DFT results

According to r²SCAN, PbBi2O6 in P-31m has a calculated density of 8.277 g/cm³, an average nearest-neighbour interatomic distance of 2.173 angstrom, a lattice parameter a of 5.623 angstrom, a lattice constant c of 5.283 angstrom and an average of the 6 shortest interatomic distances from the Pb site of 2.553 angstrom.
At the r²SCAN level, tetragonal AgCa₂Ni₄Sn₃ in P4̄m2 shows a calculated density of 6.699 g/cm³, an average nearest-neighbour interatomic distance of 2.669 angstrom, a lattice parameter a of 4.366 angstrom, a lattice constant c of 10.13 angstrom and a mean first-shell distance at the Sn site of 2.524 angstrom.
At the r²SCAN level, orthorhombic BaGa₅Ir₂ in Immm shows a calculated density of 8.762 g/cm³, an average nearest-neighbour interatomic distance of 2.578 angstrom, a lattice parameter a of 4.229 angstrom, a unit-cell parameter b of 7.173 angstrom, a lattice constant c of 10.88 angstrom and a mean first-shell distance at the Ga site of 2.519 angstrom.
At the r²SCAN level, dolomite-type Mg₀.₅Cd₀.₅CO₃ in R3̄ shows a calculated density of 4.135 g/cm³, an average nearest-neighbour interatomic distance of 1.472 angstrom, a lattice parameter a of 4.795 angstrom, a lattice constant c of 15.53 angstrom and an average of the 6 shortest interatomic distances from the Cd site of 2.324 angstrom. As measured, Mg0.5Cd0.5CO3 (R-3) has a = 4.777, c = 15.641 Å (dolomite type).
At the r²SCAN level, rhombohedral As₈Hf₃Sc₅ in R3̄m shows a calculated density of 7.019 g/cm³, an average nearest-neighbour interatomic distance of 2.715 angstrom, a lattice parameter a of 7.684 angstrom, a lattice constant c of 18.87 angstrom and an average of the 6 shortest interatomic distances from the As site of 2.719 angstrom.
At the r²SCAN level, orthorhombic Co₄GeMn₃ in Cmcm shows a calculated density of 8.541 g/cm³, an average nearest-neighbour interatomic distance of 2.457 angstrom, a lattice parameter a of 5.693 angstrom, a unit-cell parameter b of 11.37 angstrom and a lattice constant c of 5.687 angstrom.
According to GGA-PBEsol, cubic Cd₅Sr in F4̄3m has a calculated density of 7.411 g/cm³, an average nearest-neighbour interatomic distance of 3.120 angstrom, a lattice parameter a of 8.351 angstrom and a mean first-shell distance at the Cd site of 3.171 angstrom.
At the r²SCAN level, triclinic AuBr₂Cs₂I₃ in P1̄ shows a calculated density of 4.651 g/cm³, an average nearest-neighbour interatomic distance of 2.980 angstrom, a lattice parameter a of 7.356 angstrom, a unit-cell parameter b of 7.724 angstrom, a lattice constant c of 7.937 angstrom and an average of the 8 shortest interatomic distances from the Cs site of 3.894 angstrom.
At the HSE06+D3 level, Lu2S3 in R-3m shows a calculated density of 5.809 g/cm³, an average nearest-neighbour interatomic distance of 2.625 angstrom, a lattice parameter a of 3.902 angstrom, a lattice constant c of 29.02 angstrom and an average of the 6 shortest interatomic distances from the Lu site of 2.715 angstrom. As measured, Lu2S3 (rhombohedral, R-3c) has a density of 6.26 g/cm³ (298 K).
At the r²SCAN+D3(BJ) level, rock salt zinc selenide shows a calculated density of 6.505 g/cm³, an average nearest-neighbour interatomic distance of 2.641 angstrom, a lattice parameter a of 5.282 angstrom and a shortest interatomic distance involving Zn of 2.641 angstrom. In the lab, ZnSe (F-43m) shows a density of 5.26 g/cm³ (theoretical density).
According to HSE06+D3, trigonal S₄Se₆Sn₄Ti in P3m1 has a calculated density of 5.064 g/cm³, an average nearest-neighbour interatomic distance of 2.599 angstrom, a lattice parameter a of 3.700 angstrom, a lattice constant c of 31.11 angstrom and an average of the 6 shortest interatomic distances from the Ti site of 2.532 angstrom.
At the rVV10 level, tetragonal CdCoSe₂ in P4̄m2 (remark: not the ground state) shows a calculated density of 5.636 g/cm³, an average nearest-neighbour interatomic distance of 2.639 angstrom, a lattice parameter a of 4.332 angstrom, a lattice constant c of 5.170 angstrom and an average of the 8 shortest interatomic distances from the Cd site of 2.851 angstrom.
At the r²SCAN level, orthorhombic CdCu₂O₄Sn in Pmm2 shows a calculated density of 5.801 g/cm³, an average nearest-neighbour interatomic distance of 2.004 angstrom, a lattice parameter a of 5.448 angstrom, a unit-cell parameter b of 5.562 angstrom, a lattice constant c of 3.988 angstrom and an average of the 4 shortest interatomic distances from the Cu site of 1.936 angstrom.
At the r²SCAN level, tetragonal Ba₂LuO₆W in P4/mmm (P4/mmm-type order, 33% pairs of dissimilar atoms) shows a calculated density of 8.256 g/cm³ and an average nearest-neighbour interatomic distance of 2.195 angstrom.
According to GGA-PBEsol, trigonal H₆LiMnTl₂ in P3̄m1 has a calculated density of 6.830 g/cm³, an average nearest-neighbour interatomic distance of 1.873 angstrom and a longest Tl bond length in the first coordination shell of 2.780 angstrom.
At the r²SCAN level, Ir3Rh3Pt2Al8 in C2/m shows a calculated density of 11.37 g/cm³, an average nearest-neighbour interatomic distance of 2.589 angstrom, a lattice parameter a of 8.209 angstrom, a unit-cell parameter b of 6.463 angstrom, a lattice constant c of 9.176 angstrom and a β (conventional cell) of 116.5 deg.